Q: What does optB88-vdW//rev-vdW-DF2 give for BOH(ads) → OH(ads) + B(ads) on the Ru(0001) surface (remark: the same calculation in rev-vdW-DF2 missed its lab check)?
A: The energy barrier for the surface reaction from the adsorbed initial state is 1.88 eV.

Q: What does GGA-PBEsol give for a single Cu adatom at a close-packed step on Cu(100) with Zn in every other edge site (remark: the added element's arrangement is assumed)?
A: The E_step − E_terrace (adatom at the lower step edge) is -0.410 eV.

Q: What does ωB97M-V//ωB97X-D3(BJ) give for gaseous IrMeCl2 (name: dichloro(methyl)iridium)?
A: The lowest-energy spin multiplicity is 3.

Task: estimate the B2GP-PLYP-D3(BJ)//ωB97X-D3(BJ) result for the electron-attachment-induced fragmentation of vapor-phase CrO2Br2 into CrOBr2⁻ and neutral O (remark: not checked against measurements; the double hybrid and the other functionals disagree).
Answer: thermochemical reaction threshold ΔE(0 K) 3.18 eV

Task: estimate the r²SCAN+rVV10//rev-vdW-DF2 result for SiCl2CH3* → CH3* + SiCl2* on Ni/Si-terminated NiSi(111) (remark: the same calculation in rev-vdW-DF2 missed its lab check).
Answer: energy barrier for the surface reaction from the adsorbed initial state 0.92 eV

Task: estimate the ωB97X-D3(BJ) result for gaseous NiHI⁻ (doublet, anion of: hydridoiodonickel).
Answer: ZPE correction 0.173 eV

Task: estimate the LAK with a full core hole on r²SCAN geometries result for an O atom (neighbours Ga at 1.85 Å (which has 5 O), Ga at 1.87 Å (4 O), Ga at 1.92 Å (5 O)) in Ga2O3 in the amorphous state (defect-free quenched configuration #3, spectral broadening 1 eV, measured ZnO peak used as the energy calibration standard) (remark: such values missed their lab check; a learned potential made the glass).
Answer: O K-edge absorption threshold (taken at a cross-section of 0.25 Mb) 532.68 eV, centroid energy of the O K-edge absorption spectrum between 528 and 548 eV 538.96 eV, 1st peak energy in O K-XANES (of 4 peaks) 534.4 eV, absorption peak position E_peak at the O K edge (peak 2 of 4) 537.1 eV, O K-edge XANES peak position (peak 3 of 4) 539.1 eV and O K-edge XANES peak energy (peak 4 of 4) 541.4 eV

Q: What does HSE give for substitutional As (As_C) in cubic diamond (C) (charge-state-specific ground-state geometry)?
A: The relaxation volume at charge +1, Fermi level at the top of the valence band is 10.8 Å³, the Ω_rel for q = +1 with E_F at the conduction-band minimum is 11.7 Å³, the slope of defect formation energy vs. (001) biaxial tensile strain, charge state +1, Fermi level at VBM is -559 meV/% and the slope of defect formation energy vs. tensile strain, uniaxial stress along [110], charge +1, Fermi level at the valence band edge is -277 meV/%.

Q: What does a collision-limit estimate on ωB97M-V//PBE0-D3(BJ) give for the gas-phase reaction Rh(acac)(C2H4)2 → Rh(C2H4)2 + acac (acac: acetylacetonato) (remark: not checked against measurements; unsure, as CCSD(T) disagrees)?
A: The maximum possible log10 k∞ at 200 °C, k∞ in s⁻¹ is -17.3, the maximum possible log10 k∞ at 300 °C, k∞ in s⁻¹ is -10.5 and the maximum possible log10 k∞ at 400 °C, k∞ in s⁻¹ is -5.8.

Task: estimate the HISS result for an O vacancy–S complex near the amorphous Al2O3/bixbyite In2O3(001) interface (depth in a-Al2O3 = 0.1 Å, relative to interface 1) (remark: one site in one model; a nearby site is lower; a lower state of another sort isn't counted; a lower structure may be missing; not checked against measurements).
Answer: passivation reaction energy (negative if exothermic) exchanging atoms with orthorhombic S8 (Fermi level at mid-gap of bixbyite In2O3) 1.38 eV and passivation reaction energy (negative if exothermic) from H2S, releasing H2 (Fermi level at mid-gap of bixbyite In2O3) 1.88 eV

Task: estimate the harmonic transition-state theory on r²SCAN+rVV10//rev-vdW-DF2 result for COH* → CO* + H* on the Si-terminated tetragonal MoSi2(112) surface (remark: the same calculation in rev-vdW-DF2 missed its lab check on barriers).
Answer: log10 k_f(200 °C) in s⁻¹ 3.8, log10 k_f(300 °C) in s⁻¹ 5.4, log10 k_f(400 °C) in s⁻¹ 6.5 and log10 of the reverse rate constant in s⁻¹ at 300 °C, per site at unit coverages 1.2

Task: estimate the LAK on r²SCAN geometries result for a Zn atom (neighbours O at 1.81, 1.86 and 2.03 Å; nearest metal Zn at 2.76 Å; 4.17 Å from the defect) at an O vacancy (charge +1; the missing O was bonded to 4 Zn; nearest metals Zn at 1.8 Å, Zn at 1.9 Å, Zn at 2.0 Å, Zn at 2.4 Å and Zn at 3.1 Å) in amorphous Ga-Zn-O with Ga:Zn = 1:5 (remark: a learned potential made the glass; this form is never the stable one in HSE06).
Answer: site-projected s spin magnetisation (PAW sphere) 0.005 electrons, p-orbital spin population in the atom's PAW sphere 0.002 electrons and l = 2 spin population in the atom's PAW augmentation sphere 0.000 electrons